Computed values

A nearest-neighbor Ag_Zn–H_i pair in wurtzite zinc oxide (space group P63mc) (ground-state configuration in each charge state) was studied in r2SCAN (remark: not checked against measurements), where its Ω_rel at q = 0 equals 12.3 Å³, its rate of change of formation energy with (001) in-plane biaxial tensile strain at charge 0 equals -108 meV/%, its lowest slope of formation energy vs. tensile strain among defect orientations, uniaxial stress along [100], charge 0 equals -29 meV/% and its dE_f/dε for uniaxial stress ∥ [100] (ε > 0 in tension, q = 0, max. over orientations) equals -27 meV/%.

Within rev-vdW-DF2, AlH(iPr-amd) adsorbed on Al-terminated Ni2Al3(10-11) (iPr-amd: N,N'-diisopropylacetamidinate) is found to have a longest C–N bond in the adsorbed species of 1.57 angstrom and an Al–H bond distance in the adsorbate of 1.60 angstrom.

Within r2SCAN, GaP (F-43m) with Cd replacing 1.56% of the Ga atoms (3.9×10²⁰ cm⁻³) (neutral dopants arranged periodically, fixed undoped r2SCAN cell, without spin-orbit interaction) (remark: not checked against measurements) is found to have an energy difference between the valence band edge and the Fermi level (Ev − EF) of 0.129 eV and an energy difference between the conduction band edge and the Fermi level (Ec − EF) of 1.921 eV.

outward diffusion of O at the Si-terminated NbSi2(10-12) surface (1.0 O atoms/nm², from its most stable site up to 2.15 Å deep to that on the surface) was studied in RPBE + harmonic transition-state theory on rescaled rev-vdW-DF2 geometries and vibrations (remark: not checked against measurements; the saddle leads to a state with a displaced host atom), where its log₁₀ k (T = 200 °C, k in s⁻¹) equals 12.3, its log₁₀ k (T = 300 °C, k in s⁻¹) equals 12.3 and its log₁₀ k (T = 400 °C, k in s⁻¹) equals 12.4.

Within r2SCAN with half a core hole, an O atom (neighbours Ga at 1.85 Å (which has 4 O), In at 2.09 Å (5 O), In at 2.14 Å (5 O)) in amorphous In-Ga-Zn oxide (In:Ga:Zn = 2:3:1) (defect-free, quenched sample 7, 1 eV broadening, energy scale calibrated to ZnO's measured peak) (remark: such values missed their lab check; a learned potential made the glass) is found to have an oxygen K-edge XAS onset (0.25 Mb cross-section threshold) of 531.27 eV, an O K-edge absorption centroid position in the 528–548 eV window of 538.65 eV, an energy position of peak 1 of 6 in the O K-edge X-ray absorption near-edge structure of 532.7 eV, an energy of the 2nd of 6 peaks in the O K-edge XANES of 534.4 eV, an O K-edge XANES peak position (peak 3 of 6) of 537.5 eV and an O K-edge XANES peak energy (peak 4 of 6) of 539.8 eV.

the gas-phase dissociative ionization e⁻ + BMe3(thf) → BMe3 + THF⁺ + 2 e⁻ (thf: tetrahydrofuran) was studied in PBE0-D3(BJ)//ωB97X-D3(BJ) (remark: not checked against measurements), where its thermodynamic threshold energy at 0 K equals 9.30 eV.

substitutional Zn on an Hf site near the amorphous HfO2/amorphous In3GaZn2O8 interface (distance to interface 1 = 0.1 Å, in a-In3GaZn2O8, O coordination number 6) was studied in HISS (remark: one site in one model; a metastable level in HSE06; the same calculation in HSE06 missed its lab check), where its (-1/-2) charge transition level above the VBM of amorphous In3GaZn2O8 equals 1.43 eV.

Within LDA, Ba-doped antipolar orthorhombic Pbca Hf0.5Zr0.5O2 with 3.12% Ba on the cation sites and 1.56% charge-compensating O vacancies on the O sites (in-plane lattice fixed to the polar phase's (001) plane at +1% biaxial strain, most stable orientation of this phase, one Zr16Hf15BaO63 special quasirandom structure) (remark: not checked against measurements) is found to have a shortest edge length of the pseudo-cubic unit cell of 4.944 angstrom, an intermediate axis length of the pseudocubic unit cell of 5.049 angstrom and a length of the longest pseudocubic cell edge of 5.269 angstrom.

Within r2SCAN, Ni on La's site in hexagonal La2O3 (space group P-3m1) (net spin 4 μB at charge +1 and 3 μB at charge 0) (remark: the same atoms are lower as another defect; the host also self-traps holes; such energies were too low in their lab check) is found to have a vertical optical ionization energy, hole to the valence band, initial charge state +1 of 0.88 eV.

Within HSE06, an O atom (bonded to 1 H at 0.97 Å, 1 Zn at 2.01 Å and 1 Sn at 2.02 Å; bonded to the added H and Sn; 1.5 Å into the amorphous InGa3Zn2O8 from the interface) at Sn on Ga's site with added H (charge +2; 0.6 Å into the amorphous InGa3Zn2O8 from the interface) in a stack of amorphous Al2O3 on amorphous InGa3Zn2O8 (remark: one small model of the interface; includes a wider rearrangement of the stack; an unsure alignment) is found to have a ground-state IAO charge of O of -0.90 e.

Within PBE0-D3(BJ) on r2SCAN+rVV10 geometries, the reaction Si-H + CH3OH → Si-OCH3 + H2 of one molecule with one Si-H bond in a-Si:H (10% H, H12Si108 cell) (scissile Si–H bond of 1.5 Å, picked for low TS energy, attacked Si bound to H at 1.50 Å and Si at 2.32, 2.36, 2.37 Å, leaving H bound to 1 Si) (remark: a learned potential made the glass) is found to have a calculated electronic gap of the cell at k = 0 before the gas molecule enters of 2.23 eV, a calculated Γ-point band gap of the supercell in the pre-reaction complex of 2.15 eV, a calculated electronic gap of the cell at k = 0 in the transition state (TS) of 2.20 eV and a calculated Eg (supercell, Γ, product state) of 2.22 eV.

Cleavage through a sheet of S on N sites in the (100) plane of titanium nitride (space group Fm-3m) (S sheet, 2.79 per nm² or 1 per 4 primitive cells of the plane, charge-balanced cell, separation between atomic planes 2.12 Å apart, outermost atoms Ti and N on either side) was studied in r2SCAN (remark: not checked against measurements), where its change in relaxed ideal work of fracture per S atom (energy at the new surface minus that in the bulk, negative if embrittling) equals -3.56 eV, its relative shift of the relaxed separation work from the pure-crystal value equals -53.9 % and its Griffith work of fracture after relaxation (both fracture surfaces together) equals 1.363 J/m2.